| crystal | space group | system | theory | remark | result |
|---|---|---|---|---|---|
| first transition state in GaN etching by aqueous HF with H₃O⁺, modeled as Ga-N bond breaking in the Ga(OH)F(H₂O)-NHGa(OH)₂(H₂O) cluster | - | 3 further explicit waters, etchant at 1 mol/L, its parts already together, a path on which the metal first binds the new group; at this point: Ga-F forms | B3LYP-D4/C-PCM | - | Ga(central)–N(leaving) bond length 1.956 angstrom; imaginary frequency magnitude 78 cm-1; Ga···F distance for the bond being formed 2.818 angstrom; entering group–reaction centre–leaving group angle 78 ° |
| amorphous indium gallium zinc oxide with an atomic ratio of In:Ga:Zn = 3:2:1 | - | O atom (bonded to 1 In and 2 Ga; 2.69 Å from the defect) at interstitial H (charge -1; as a hydroxyl; nearest metals Ga at 2.4 Å, Ga at 2.5 Å, Zn at 2.5 Å, In at 2.7 Å and In at 2.7 Å) | LAK on r²SCAN geometries | such values missed their lab check; a learned potential made the glass; it may ionize in a larger cell; metals trap two of the electrons, and in HSE06 such forms are almost never as stable as charge +1 | ¹⁷O QCC (C_Q) 5.53 MHz |
| cubic nickel monoaluminide | Pm3̄m | kink in the [11̄1]-oriented step on the (110) surface, unreconstructed vicinal (10 7 2̄) surface, kink spacing 11.6 Å, terrace width 8.5 Å, kink short by 0.5 Al atoms relative to bulk and terraces, mean over Al atoms with 8 neighbours within 2.98 Å | GGA-PBEsol | - | atomic shift from the bulk-truncated position perpendicular to the vicinal plane (positive toward the vacuum) -0.06 angstrom; average change from bulk in the lengths of bonds to neighboring atoms -0.8 % |
| periclase (magnesium oxide) | - | Rh_Mg, charge +2, spin 1/2, about D4h symmetry, nucleus: Rh with 6 O at 1.99 to 2.04 Å, part of the defect and with the most spin | DD-PBE0 on HSE06 geometries | - | N↑ − N↓ in the atom's Voronoi cell 0.763 electrons |
| transfer of one hydrogen atom from SiHCl₃* to the surface, leaving SiCl₃*, on Ni/Si-terminated NiSi(111) at an initial coverage of 7.8 Ni* per nm² | - | supercell area of 1.16 nm² | harmonic transition-state theory on rev-vdW-DF2 | this method missed its lab check on clean surfaces' barriers; no saddle, as the path falls straight to the products; may be too fast, as any rise to the separated fragments isn't counted | base-10 logarithm of the reactive sticking coefficient at 300 °C 0.0 |
| Σ5 (001) twist grain boundary in fcc Ag | - | - | PBEsol + Landauer transport | the same calculation in r2SCAN missed its lab check | ASR (area-specific resistance) 0.204 fΩ m²; mean electron reflection probability 14.8 %; specific Landauer conductance (per unit area) 0.7251 ×10¹⁵ S/m² |
| ligand exchange between [Ge(OH)₅]⁻ and C₆H₆O₃ yielding [Ge(C₆H₅O₃)(OH)₄]⁻ and H₂O in aqueous solution | - | ligand, in any protonation state: maltolate | r²SCAN-D4/SMD//B3LYP-D4 with no outer waters | not checked against measurements, and ωB97M-V/SMD's mean absolute error on binding constants is 9.3 log units | log K value for the reaction at 25 °C 3.6 |
| H₂O₂-mediated In-N cleavage of cluster In(NH₂)₂(NH₃)-NHIn(NH₂)₂(NH₃) (modelling InN) in aqueous solution, O-O bond kept | - | 3 extra explicit H2O, [etchant] = 1 M, incoming ligand coordinates to the metal first | PBE0-D3(BJ)/SMD//B3LYP-D4 | this method missed its lab check; the metal has fewer neighbors than in many solids, so may react far more easily than its film; the metal may hold too few waters; ωB97M-V's barriers on metals are below measured ones; forms with a further bridge, which can be much lower, were left out | free energy of activation ΔG_act (25 °C, max. rise from reactants or any prior minimum) 44.2 kJ mol⁻¹; decadic logarithm of the Eyring–Polanyi rate per bond in s⁻¹ at 25 °C with etchant at 1 mol dm⁻³ 5.1 |